Computed values

Q: What does Boltzmann equation in r2SCAN+U give for tetragonal O3PbV (temperature: 300)?
A: The mean width of the phonons, as a share of their frequency, in r2SCAN+U at 300 K is 1.8 % and the share of the lattice thermal conductivity that is tunnelling between modes at 300 K by the Boltzmann equation in r2SCAN+U is 1.47 %.